Computed values

At the SevenNet-0 (machine-learned potential) level, NiRu (#166) shows a volume of 12.6 Å³ per atom.